Q: What does MACE-MPA-0 (machine-learned potential) give for NiAs-type ScTe (biaxial ε_∥ = +1%, (11-20) plane) (remark: without LO-TO splitting)?
A: The top zone-centre optical mode is 172 cm-1.

Q: What does PET-MAD-S 1.6 (machine-learned potential) give for Hf2Si (I4/mcm, tetragonal) (ε_[110] = -1%, uniaxial) (remark: without LO-TO splitting)?
A: The top zone-centre optical mode is 324 cm-1.

Task: estimate the PET-MAD-S 1.6 (machine-learned potential) result for In5Sb3Te3 (Pmm2, orthorhombic) (remark: without LO-TO splitting).
Answer: top zone-centre optical mode 187 cm-1

Task: estimate the PET-MAD-S 1.6 (machine-learned potential) result for ordered Mo0.5W0.5GeSi (C2/m, monoclinic) (remark: without LO-TO splitting).
Answer: top zone-centre optical mode 372 cm-1

Q: What does MACE-MPA-0 (machine-learned potential) give for Ba2LuPdO6 (Fm-3m, cubic) (remark: without LO-TO splitting)?
A: The top zone-centre optical mode is 622 cm-1.

Q: What does HSE06+D3(BJ) give for Y4Sb2S3 (P-3m1) (on the lattice of Bi4Sb2S3) (remark: without LO-TO splitting)?
A: The top zone-centre optical mode is 267 cm-1.

Task: estimate the HISS result for Cs2PtCl2Br2 (Pmm2, orthorhombic) (biaxial ε_∥ = -1%, (001) plane) (remark: without LO-TO splitting).
Answer: top zone-centre optical mode 317 cm-1

Task: estimate the r²SCAN+D3(BJ) result for Ca2SrTi2O7 (I4/mmm, tetragonal) (with the lattice vectors of Ca2SrHf2O7) (remark: without LO-TO splitting).
Answer: top zone-centre optical mode 646 cm-1

Q: What does PBEsol give for ordered TlAl0.5Ga0.5S2 (I-42m, tetragonal) (remark: without LO-TO splitting)?
A: The top zone-centre optical mode is 456 cm-1.

Task: estimate the r2SCAN result for Mg4As2O (I4/mmm, tetragonal) (remark: without LO-TO splitting).
Answer: top zone-centre optical mode 517 cm-1

Q: What does BEEF-vdW give for Ti2CuAl (Pmmm, orthorhombic) (remark: without LO-TO splitting)?
A: The top zone-centre optical mode is 336 cm-1.

Q: What does rVV10 give for ZrWPtS6 (P3m1, trigonal) (remark: without LO-TO splitting)?
A: The top zone-centre optical mode is 356 cm-1.

Task: estimate the HSE06 result for Ti3SnO8 (P-43m, cubic) (remark: without LO-TO splitting).
Answer: top zone-centre optical mode 804 cm-1

Task: estimate the PET-OMat-S (machine-learned potential) result for Ni2CuGa (I-4m2, tetragonal) (remark: without LO-TO splitting).
Answer: top zone-centre optical mode 258 cm-1

Q: What does SevenNet-0 (machine-learned potential) give for SrMnGe (P4/nmm) (remark: without LO-TO splitting)?
A: The top zone-centre optical mode is 251 cm-1.

Task: estimate the PBEsol result for BaSrMgMoO6 (F-43m, cubic) (P = 5 GPa) (remark: without LO-TO splitting).
Answer: top zone-centre optical mode 832 cm-1